{"compound": "monoclinic Te4 Ti1 Zr1", "space_group": "P2/m", "system": "[001] axis strained uniaxially by -2%", "method": "v2-sregTM", "remark": "doubtful", "D(E) averaged from about 0.2 eV below to about 0.2 eV above E_F [states/eV per atom]": 0.334}
{"compound": "LaPdAuSn2", "space_group": "P4/nmm", "method": "MVS", "D(E) averaged from about 0.2 eV below to about 0.2 eV above E_F [states/eV per atom]": 0.369}
{"compound": "rhombohedral Hf2 In1 N1", "space_group": "R-3m", "method": "MS1", "D(E) averaged from about 0.2 eV below to about 0.2 eV above E_F [states/eV per atom]": 0.356}
{"compound": "monoclinic O2 Sc6 Ti1 Zr1", "space_group": "Cm", "method": "r2SCAN", "D(E) averaged from about 0.2 eV below to about 0.2 eV above E_F [states/eV per atom]": 1.100, "Hill shear modulus [GPa]": 48.86, "E_VRH [GPa]": 124.1, "Voigt-Reuss-Hill Poisson ratio ν_VRH": 0.270, "polycrystalline longitudinal sound velocity [km s⁻¹]": 6.279, "polycrystalline transverse sound velocity [km s⁻¹]": 3.524}
{"compound": "HfNbSe2Te2", "space_group": "C2/m", "system": "-0.5% biaxial strain in the (100) plane", "method": "r²SCAN+rVV10", "D(E) averaged from about 0.2 eV below to about 0.2 eV above E_F [states/eV per atom]": 0.461, "E(ε) − E(0) [meV per atom]": 0.548, "mean in-plane stress σ_∥ (positive = tensile) [GPa]": -0.590}
{"compound": "rhombohedral K1 O2 Sm1", "space_group": "R-3m", "system": "uniaxially strained by +2.25% along [11-20], zero transverse strain", "method": "PBEsol", "D(E) averaged from about 0.2 eV below to about 0.2 eV above E_F [states/eV per atom]": 1.600, "mean carrier speed at the Fermi energy [10⁵ m/s]": 0.510, "spin polarization near the Fermi level [%]": 100, "highest spin moment of any atom [μB]": 5.036, "E(ε) − E(0) [meV per atom]": 3.981, "uniaxial stress (+ tensile, − compressive) [GPa]": 3.538}
{"compound": "Rb3O4F", "space_group": "I4/mmm", "method": "v2-sregTM", "D(E) averaged from about 0.2 eV below to about 0.2 eV above E_F [states/eV per atom]": 1.436}
{"compound": "trigonal Al3 Pt2", "space_group": "P-3m1", "method": "TM", "D(E) averaged from about 0.2 eV below to about 0.2 eV above E_F [states/eV per atom]": 0.174}
{"compound": "W3Se4Te2", "space_group": "Cm", "system": "at 4.5 GPa", "method": "r²SCAN+rVV10", "D(E) averaged from about 0.2 eV below to about 0.2 eV above E_F [states/eV per atom]": 0.404}
{"compound": "hexagonal LaSb (lanthanum monoantimonide)", "space_group": "P63/mmc", "method": "LDA", "D(E) averaged from about 0.2 eV below to about 0.2 eV above E_F [states/eV per atom]": 0.248, "mean carrier speed at the Fermi energy [10⁵ m/s]": 4.149, "relative energy E_rel (reference: P4/mmm structure) [meV per atom]": -96.72}
{"compound": "tetragonal Fe1 Ni1 Pt2", "space_group": "P4/mmm", "system": "+0.75% biaxial strain parallel to (001)", "method": "LDA (VWN)", "D(E) averaged from about 0.2 eV below to about 0.2 eV above E_F [states/eV per atom]": 0.982, "mean carrier speed at the Fermi energy [10⁵ m/s]": 2.950, "spin polarization near the Fermi level [%]": -56.05, "highest spin moment of any atom [μB]": 3.110}
{"compound": "Ba6InAu", "space_group": "I4/mmm", "method": "WC", "D(E) averaged from about 0.2 eV below to about 0.2 eV above E_F [states/eV per atom]": 1.046}